* the gas-phase reaction Si(NMe2)3(OAc) → Si(NMe2)3 + OAc: PBE0-D3(BJ) (remark: not checked against measurements) bond dissociation enthalpy at 298 K 490.1 kJ/mol, reaction entropy at 298 K and 1 bar 209 J/(mol K)
* gas-phase reaction Ga(OMe) → Ga + OMe: r2SCAN-D4//PBE0-D3(BJ) (remark: not checked against measurements) bond dissociation enthalpy at 298 K 382.0 kJ/mol
* gas-phase reaction AuCl(PMe3) → AuCl + PMe3: ωB97M-V//PBE0-D3(BJ) in PySCF (remark: this method missed its lab check) bond dissociation enthalpy at 298 K 275.8 kJ/mol
* gas-phase reaction HfH → Hf + H: CCSD(T)//PBE0-D3(BJ) (remark: not checked against measurements; spin-orbit coupling is treated only roughly) bond dissociation enthalpy at 298 K 246.9 kJ/mol
* the gas-phase reaction PH2Ph → PH2 + Ph: ωB97M-V//PBE0-D3(BJ) (remark: not checked against measurements; a structure keeps a stray imaginary mode) bond dissociation enthalpy at 298 K 349.9 kJ/mol, Gibbs energy of reaction at 298 K and 1 bar 304 kJ/mol, Gibbs energy of reaction at 500 K and 1 bar 271 kJ/mol, Gibbs energy of reaction at 700 K and 1 bar 239 kJ/mol
* gas-phase reaction GaMe(NH2)2 → Ga(NH2)2 + Me: ωB97M-V//PBE0-D3(BJ) (remark: not checked against measurements; a structure keeps a stray imaginary mode) bond dissociation enthalpy at 298 K 329.9 kJ/mol, Gibbs energy of reaction at 298 K and 1 bar 290 kJ/mol, Gibbs energy of reaction at 500 K and 1 bar 261 kJ/mol, Gibbs energy of reaction at 700 K and 1 bar 231 kJ/mol
* gas-phase reaction BBr3(OH2) → BBr3 + H2O: ωB97M(2)//PBE0-D3(BJ) (remark: this method missed its lab check) bond dissociation enthalpy at 298 K 29.7 kJ/mol
* gas-phase reaction GeCl3(OSiMe3) → GeCl3 + OSiMe3: PBE0-D3(BJ) (remark: not checked against measurements) bond dissociation enthalpy at 298 K 410.9 kJ/mol, reaction entropy at 298 K and 1 bar 188 J/(mol K)
* gas-phase reaction SiCl2(NMe2)2 → SiCl2(NMe2) + NMe2: PBE0-D3(BJ) (remark: not checked against measurements) bond dissociation enthalpy at 298 K 386.7 kJ/mol, reaction entropy at 298 K and 1 bar 202 J/(mol K)
* gas-phase reaction MnCl(CO)5 → Mn(CO)5 + Cl: CCSD(T)//PBE0-D3(BJ) (remark: a large T1 diagnostic) bond dissociation enthalpy at 298 K 316.1 kJ/mol
* gas-phase reaction SnMe2(NH2)2 → SnMe2(NH2) + NH2: CCSD(T)//PBE0-D3(BJ) (remark: not checked against measurements) bond dissociation enthalpy at 298 K 318.3 kJ/mol
* the gas-phase reaction MgCp(OiPr) → MgCp + OiPr: PBE0-D3(BJ) (remark: not checked against measurements) bond dissociation enthalpy at 298 K 375.7 kJ/mol, reaction entropy at 298 K and 1 bar 144 J/(mol K)
* gas-phase reaction Ru(CO)4(NMe3) → Ru(CO)4 + NMe3: ωB97M-V//PBE0-D3(BJ) (remark: this method missed its lab check) bond dissociation enthalpy at 298 K 103.8 kJ/mol, Gibbs energy of reaction at 298 K and 1 bar 48 kJ/mol, Gibbs energy of reaction at 500 K and 1 bar 8 kJ/mol, Gibbs energy of reaction at 700 K and 1 bar -31 kJ/mol
* gas-phase reaction SbH2(iPr) → SbH2 + iPr: r2SCAN-D4//PBE0-D3(BJ) bond dissociation enthalpy at 298 K 186.8 kJ/mol
* gas-phase reaction HfCp(NMe2)3 → Hf(NMe2)3 + Cp: ωB97M(2)//PBE0-D3(BJ) (remark: not checked against measurements) bond dissociation enthalpy at 298 K 439.6 kJ/mol
* gas-phase reaction Hf(CH2SiMe3)(NMe2)3 → Hf(NMe2)3 + CH2SiMe3: ωB97M-V//PBE0-D3(BJ) (remark: not checked against measurements) bond dissociation enthalpy at 298 K 354.6 kJ/mol, Gibbs energy of reaction at 298 K and 1 bar 293 kJ/mol, Gibbs energy of reaction at 500 K and 1 bar 249 kJ/mol, Gibbs energy of reaction at 700 K and 1 bar 205 kJ/mol